compound, space group, system, functional, remark, result
elemental silicon, -, "indium–vacancy pair (In_Si–V_Si), spin-1/2 defect with charge -2, near-C_2h configuration", r2SCAN on HSE06 geometries, -, net spin on all the In atoms -0.01 electrons; net spin on all the Si atoms 1.01 electrons
gas-phase silylation reaction Al(CH3)2Cl + SiH2Cl2 → Al(SiHCl2)(CH3)Cl + CH4, -, -, ωB97X-D3(BJ), -, Al-C distance (reacting bond in the first reactant) 1.94 Å; Al-C Mayer bond order (reacting bond in the first reactant) 1.10; Hirshfeld charge on the Al in the first reactant 0.58 e; H-Si distance (reacting bond in the second reactant) 1.47 Å; H-Si Mayer bond order (reacting bond in the second reactant) 0.94
gas-phase dissociation dmbd → CH3CCH2 + CH3CCH2, -, "parent molecule: 2,3-dimethyl-1,3-butadiene", r2SCAN-D4//ωB97X-D3(BJ), not checked against measurements, bond dissociation energy at 0 K 4.22 eV
an isolated pair of neutral Ar and In atoms, -, lowest electronic state found, scalar-relativistic r2SCAN, -, highest occupied orbital energy (0.6 Å apart) -3.18 eV; highest occupied orbital energy (0.7 Å apart) -2.70 eV; highest occupied orbital energy (0.8 Å apart) -2.70 eV; highest occupied orbital energy (0.9 Å apart) -2.76 eV; highest occupied orbital energy (1 Å apart) -2.82 eV; highest occupied orbital energy (1.1 Å apart) -2.84 eV
gas-phase reaction MoOF4 + SiH3NHSiH3 → Mo(N(SiH3)2)(OH)F4, -, second reactant: a molecular model of an imide bridge; surface modeled: silicon nitride, ωB97M-V//ωB97X-D3(BJ), not checked against measurements, reaction enthalpy at 298 K 59.9 kJ/mol; Gibbs energy of reaction at 100 °C and 1 bar 124.8 kJ/mol; Gibbs energy of reaction at 200 °C and 1 bar 142.1 kJ/mol; Gibbs energy of reaction at 300 °C and 1 bar 159.2 kJ/mol; Gibbs energy of reaction at 400 °C and 1 bar 176.0 kJ/mol
(010)-oriented monoclinic ZrO2 between two (001)-oriented TiN electrodes with O added at an areal density of 5.5 nm⁻², -, "Ti atom (bonded to 5 N at 2.00 to 2.38 Å, 1 O at 2.20 Å and 1 Cl at 2.39 Å; bonded to the added Cl; in the electrode's outer plane) at Cl on O's site (2.1 Å into the monoclinic ZrO2(010) from the electrode's outer plane) in a stack", r2SCAN ΔSCF, atoms' shifts narrowly missed their lab check; one small model of the interface, core-level Ti 2p binding-energy shift (relative to the same atom without the defect) -0.65 eV
InGaZnO4 in the amorphous phase, -, "O atom (neighbours Zn at 1.92 Å (which has 4 O), Zn at 2.03 Å (4 O), In at 2.17 Å (6 O), In at 2.23 Å (6 O); 2.58 Å from the defect) at an O vacancy holding one H (charge +1; as H on metal; the missing O was bonded to 1 Ga and 2 Zn; nearest metals Ga at 1.7 Å, Zn at 2.2 Å, Zn at 2.3 Å, Ga at 3.2 Å and Ga at 3.4 Å)", r2SCAN meta-GGA, such values missed their lab check; a learned potential made the glass, quadrupole coupling C_Q of ¹⁷O 2.31 MHz; field-gradient asymmetry η 0.25
Ru(CF3C(O)CC(CF3)O) adsorbed on Ru(0001), -, -, RPBE//rev-vdW-DF2, the same calculation in rev-vdW-DF2 missed its lab check, "formation energy (against Ru(s), H2O(g), CH4(g), HF(g) and H2(g)) 12.92 eV"
the reaction CH3CH2CHC* → CH3CHCHC* + H* on Rh(211), -, -, rev-vdW-DF2, this method missed its lab check, activation barrier from the adsorbed reactant 0.16 eV
NiCl2(10-14) surface with one added formula unit of NiCl2, -, "reaction Ni* + 2 Cl* + 2 pyridine(g) → NiCl2(py)2(g) (py = pyridine) at the added Ni atom (originally bonded to 4 Cl), 1.44 nm² supercell", rev-vdW-DF2//r2SCAN+rVV10, not checked against measurements; a structure isn't fully relaxed; another spin state is close in energy, overall reaction energy per atom removed -1.15 eV
orthorhombic disilicon dinitride oxide, #36, "fluorine dopant on an oxygen site paired with a silicon vacancy (F_O–V_Si), most stable geometry for each charge state", HSE06 hybrid DFT, the supercell may bias an open shell's anisotropy; not checked against measurements, transition level above the valence band top at a hydrostatic volume change of -1.5% (-1/-2) 2.812 eV; transition level above the valence band top at a hydrostatic volume change of +1.5% (-1/-2) 2.717 eV; transition level above the valence band top at -2% biaxial strain in the (001) plane (-1/-2) 3.007 eV; transition level above the valence band top at +2% biaxial strain in the (001) plane (-1/-2) 2.595 eV; transition level above the valence band top at -1% strain under uniaxial stress along [100] (-1/-2) 2.779 eV; transition level above the valence band top at +1% strain under uniaxial stress along [100] (-1/-2) 2.742 eV
fluorinated monoclinic ZrO2(-111) surface at a F coverage of 18.0 nm⁻², -, "reaction Zr(hfac)3* + F* + Hhfac(g) → Zr(hfac)4* + HF(g) at a top Zr atom (originally bonded to already come out onto the surface, 6.4 Å from its site, and has 6 F), with surface reconstruction, 1.33 nm² surface cell", rev-vdW-DF2//r2SCAN+rVV10, "not checked against measurements; crowded by its periodic images; the surface has many rebuilt forms, and lower ones may exist; the surface is metastable, as it has a lower form", reaction energy of the ligand's uptake 0.91 eV
"hexafluoroacetylacetone (enol) adsorbed on Si0.5Ge0.5(100), with OH on each dimer's Si and H on its Ge, on alternate sides of the row", -, "coverage 0.82 per nm², reacted: 1 of its O on 1 Si, 1 of its C on 1 Ge, inserted into a surface bond, and in the surface 1 Ge-Si bond opened", ωB97M-V//r2SCAN+rVV10, not checked against measurements; one random arrangement of the alloy; other products may be lower, reactive adsorption energy from the gas (negative if exothermic) -1.70 eV
Br in place of one Al atom 5.3 Å below the Al-terminated Al3Ta(110) surface, -, -, RPBE on rescaled rev-vdW-DF2 geometries, the same calculation in rev-vdW-DF2 missed its lab check on pure metals, "substitution energy (Br taken from gaseous HBr minus ½ H2, Al returned to solid Al) 4.29 eV"
gas-phase reaction of CpNi(η³-C3H5) with BH3 to give CpNiH and BH2CH2CHCH2, -, -, ωB97X-D3(BJ), -, Ni-C distance (reacting bond in the first reactant) 1.94 Å; Ni-C Mayer bond order (reacting bond in the first reactant) 1.96; Hirshfeld charge on the Ni in the first reactant 0.10 e; B-H distance (reacting bond in the second reactant) 1.20 Å; B-H Mayer bond order (reacting bond in the second reactant) 0.98; Hirshfeld charge on the B in the second reactant 0.18 e
gas-phase reaction Al(MeCp) → Al + MeCp, -, -, r2SCAN+rVV10//PBE0-D3(BJ), not checked against measurements, reaction enthalpy at 298 K 374.5 kJ/mol